Simulation summary

[rev-vdW-DF2] a-SiO2 surface at a coverage of 4.1 OH/nm², band of the O-H stretch of OH bonded to Si (one mode per cell) at the reacting site before the step O-H* + SiMe3(OEt) → O-SiMe3* + EtOH, simulation cell of 1.5 nm² (remark: one small patch, and a learned potential made the glass): bond length averaged over the stretching bonds = 0.971 Å
[PBEsol] otherwise H-saturated Si(110) surface, band of the Si-H stretch of SiH bonded to three Si (one mode per cell) at the reacting site after the step SiH3* → SiH* + H2(g) (at two bonded surface atoms (Ge-SiH3 and Ge-H)), simulation cell of 1.3 nm² (remark: the product may have lower forms): bond length averaged over the stretching bonds = 1.507 Å